DFT results

## Bi2PbSe2Te2 (No. 10)
r2SCAN+rVV10 results
E_form: -0.4 eV atom⁻¹

## Ba4SbSe2Br (I4/mmm), neutral Ba vacancy (next to 2 Br, 2 Sb and 2 Se), 32-atom cell, from the pure elements
r²SCAN results
remark: doubtful: it includes the strain energy of another functional's geometry
E_f: 4.3 eV

## CInNi3 (No. 166), N dopant on a C site, 1 of 7 replaced
MS1 results
density of electronic states g(E) within roughly 0.4 eV on either side of the Fermi level: 0.458 states/eV per atom

## AgAuMn (No. 107), (110) surface plane, film thickness 11.8 Å
MS-PBEl results
remark: doubtful
density of electronic states g(E) within roughly 0.2 eV on either side of the Fermi level: 0.407 states/eV per atom

## Ru3NiAl6 (Amm2), (010) surface, 6.5 Å film
r²SCAN results
density of electronic states g(E) within roughly 0.2 eV on either side of the Fermi level: 0.582 states/eV per atom

## Au2Ca2La, (101) slab, approximately 8 Å thick, indexed in the ordered unit cell, with Ba on the outermost Ca sites
HSE12s results
theoretical band-gap energy: 0.0 eV

## Al2CTi6 (No. 225), (111) surface plane, film thickness 14.1 Å
LDA results
remark: doubtful
WF: 4.5 eV

## AlBNi3Y (No. 191), neutral antisite Al on the Y sublattice (next to 6 B, 12 Ni and 2 Y), 36-atom simulation cell, with respect to the elemental phases
HSE06 results
remark: doubtful: it includes the strain energy of another functional's geometry
E_f: 1.2 eV

## AlAuHf (No. 187)
PBEsol results
density of electronic states g(E) within roughly 0.2 eV on either side of the Fermi level: 0.506 states/eV per atom
average vF: 4.938 10⁵ m/s
shear modulus (VRH average): 73.40 GPa
Young's modulus E in the Hill approximation: 188.9 GPa
C11: 266.7 GPa
C12: 110.9 GPa

## As2O3 (C2)
RPA@r2SCAN results
remark: doubtful: it includes the strain energy of another functional's geometry
E_form: -1.3 eV atom⁻¹
experimental value: As2O3 (phase not stated): formation enthalpy = -157 kcal/mol, or -1.362 eV/atom (298 K)

## BaScO3 (Pm-3m)
r²SCAN results
density of electronic states g(E) within roughly 0.4 eV on either side of the Fermi level: 1.009 states/eV per atom

## Sb2AsS2, neutral Sb vacancy (3-fold site) in a sheet, 30-atom cell, from the pure elements
r²SCAN results
E_f: 2.1 eV

## Co2IrRu2 (No. 160)
optB86b-vdW results
density of electronic states g(E) within roughly 0.4 eV on either side of the Fermi level: 1.359 states/eV per atom
degree of spin polarisation around EF: -5.45 %
largest on-site spin moment: 1.072 Bohr magnetons

## tetragonal spinel MnO4V2 (No. 141), Cu dopant on a Mn site, 1 of 4 replaced
WC results
remark: not the ground state
density of electronic states g(E) within roughly 0.4 eV on either side of the Fermi level: 0.734 states/eV per atom
degree of spin polarisation around EF: 85.34 %
total magnetization of the cell: 29.65 Bohr magnetons
largest on-site spin moment: 4.448 Bohr magnetons

## Cl6Cs2NaTi, (110) slab, ~11 Å thick, outermost Cl replaced by F
PBEsol results
net magnetization: 0.1 Bohr magnetons per atom

## BaCl6InLi (No. 149), neutral H interstitial, 27-atom simulation cell
PBEsol results
total magnetization of the cell: 1 Bohr magnetons
largest on-site spin moment: 0.324 Bohr magnetons